crystal	space group	method	result
L12-ordered Pt₃Ni	-	DFT (r2SCAN)	mass per unit volume 18.73 g/cm³; signed distance to the hull of all other phases (positive above) 14 meV per atom; cohesive energy 5.51 eV atom⁻¹; Fermi-level density of states 1.30 per eV per atom
Rh₃ScB	P6₃/mmc	DFT (r2SCAN)	formation energy -0.8 eV atom⁻¹